Calculated properties

Crystal	System	Method	Remark	a_iso(²⁷Al) [MHz]	b(²⁷Al) = (A_∥ − A_iso)/2 [MHz]
alpha-alumina	Al-site As (As_Al), charge +1, spin 1/2, about C3 symmetry, nucleus: Al with 6 O at 1.83 to 2.02 Å, 2.73 Å from the atom with the most spin	PBEsol on HSE06 geometries	this charge is never the stable one; the isotropic part lacks core polarization	-3.08	0.51